At the rev-vdW-DF2//r²SCAN+rVV10 level, the removal of one surface atom as SiF4(g) on rearranged form of amorphous Si3N4 with F and NH, after replacing 3.4 N per nm² by 3 F each (1.16 nm² slab cell) (remark: not checked against measurements; a rebuilt layer, which a real surface needn't reach; an upper bound; one patch of a glass that a learned potential made) shows a lowest removal energy found among the sites, with any ligands supplied by the surface of 2.57 eV.
At the r²SCAN+rVV10 level, the removal of one surface atom as NO(g) on ZrN(100) + 1.2 O/nm² (adsorbed on the bare surface) (0.84 nm² slab cell) (remark: not checked against measurements; a rebuilt layer, which a real surface needn't reach; an upper bound) shows a lowest removal energy found among the sites, with any ligands supplied by the surface of 8.28 eV.
According to HSE06//r²SCAN+rVV10, the removal of one surface atom as InCl(g) on initially bare InP(110), after adsorbing 2.7 Cl per nm² (1.47 nm² cell) (remark: not checked against measurements; a rebuilt layer, which a real surface needn't reach; an upper bound) has a lowest removal energy found among the sites, with any ligands supplied by the surface of 2.29 eV.
According to r²SCAN+rVV10, the removal of one surface atom as GeCl4(g) on Si0.5Ge0.5(100)(2×1) with one H on each dimer atom and 3.3 HCl per nm² adsorbed onto it (1.23 nm² slab cell) (remark: not checked against measurements; a rebuilt layer, which a real surface needn't reach; an upper bound; one random arrangement of the alloy) has a lowest removal energy found among the sites, with any ligands supplied by the surface of 4.25 eV.